Computed values

Within HSE06, the point defect Ta_i in baddeleyite (ZrO2) (remark: a lower state may be missing; an unsure finite-size correction; this method missed its lab check on levels) is found to have a ZPL energy for electron capture by the +5 charge state of 2.92 eV, a Franck–Condon shift for electron capture at charge +5 of 0.99 eV, an avg. phonon energy (e⁻ capture at q = +5) of 73 meV, a HR factor S, lower limit (e⁻ capture, charge state +5) of 13.6, a classical electron capture barrier for charge state +5 of 0.94 eV and a PL peak position for radiative electron capture by the +5 charge state of 1.93 eV.